compound & space group & case & theory & remark & mean electron mass [electron masses] \\
\hline
tetragonal BeTl$_2$SiTe$_4$ & I$\bar{4}$2m & - & r²SCAN & - & 0.41 \\
monoclinic Te$_2$AsPS & C2/m & - & DFT-LDA & - & 0.09 \\
monoclinic ordered WS$_{1.5}$Te$_{0.5}$ & P2/m & - & BEEF-vdW & doubtful & 0.64 \\
monoclinic Hf$_3$PtS$_8$ & P2/m & freestanding sheet, 1 monolayer & TASK & - & 0.66 \\
monoclinic BiSBr (bismuth sulfide bromide) & P2$_1$/m & freestanding sheet, 2 monolayers & r2SCAN+D3(BJ) & - & 0.28 \\
orthorhombic LiBa$_2$Sr$_2$B$_3$N$_6$ & Fmmm & - & HSE & - & 0.39 \\
orthorhombic ZnCd$_2$Te$_3$ & Cmc2$_1$ & - & r²SCAN & - & 0.10 \\
triclinic CsLiCdO$_2$ & P$\bar{1}$ & - & GGA-PBEsol & doubtful: it relaxed to a cell whose proportions differ from the given one's by over 8% & 0.33 \\